First-principles data

Compound	Space group	Theory	Result
CaCO3	Pna21	HSE06	calculated energy band gap 7.1 eV
K$_2$AuMoF$_6$	P-3m1, #164	r2SCAN+U	calculated density 4.26 g cm⁻³; E$_{compound}$ − E$_{competing}$ phases 339 meV per atom
Rb2LaReO6	Fm-3m	PBE	heat of formation -2.2 eV atom⁻¹
KScSiO4	P31c	r2SCAN	mean atomic volume 17 Å³/atom